Simulation summary

1. F/a-Al2O3 at 7.2 F atoms nm⁻², surface F atom (bonded to Al; accepting an H bond from Cl; 0.4 Å above the adsorbate-free surface's top heavy atom) beside intact adsorbed HCl, adsorbed at a surface density of 0.90 × 10¹⁴ per cm²: PBEsol ΔSCF on r2SCAN+rVV10 geometries (remark: its lab check passed, but had no case like this; one small patch, and a learned potential made the glass; the surface is metastable, as it has a lower form; a bond of the surface opens) F 1s BE (vs. E_vac of the adsorbate-free surface, one-point calibration to experiment) 691.94 eV
2. dried amorphous SiO2, with strained, exposed Si and 1.4 free OH per nm², F atom (in C2F3O2; bonded to C; one of 3 alike) of reacted CF3COOH (split into C2F3O2 (on Si) and H (on O)), coverage 0.69 per nm²: PBEsol ΔSCF on r2SCAN+rVV10 geometries (remark: its lab check passed, but had no case like this; one small patch, and a learned potential made the glass; the surface is metastable, as it has a lower form; other products may be lower) F 1s BE (vs. E_vac of the adsorbate-free surface, one-point calibration to experiment) 694.10 eV
3. amorphous HfO2 with 6.7 OH per nm², F atom (bonded to W) of intact adsorbed WF6, coverage 0.84 per nm²: r2SCAN ΔSCF on r2SCAN+rVV10 geometries (remark: its lab check passed, but had no case like this; one small patch, and a learned potential made the glass; partly dissociated, with a bond stretched by over 18%; a bond of the surface opens) F 1s BE (vs. E_vac of the adsorbate-free surface, one-point calibration to experiment) 689.15 eV
4. bare Ru(0001), F atom (bonded to Mo, and to Ru of the surface; F-Mo 1.98 Å, F-surface Ru 2.15 Å; one of 3 alike) of intact adsorbed MoF6, coverage 0.99 per nm²: RPBE ΔSCF on r2SCAN+rVV10 geometries (remark: its lab check passed, but had no case like this; at best metastable, as a reacted form is lower) EB(F 1s) (EF = 0, calibrated to one experimental line) 683.94 eV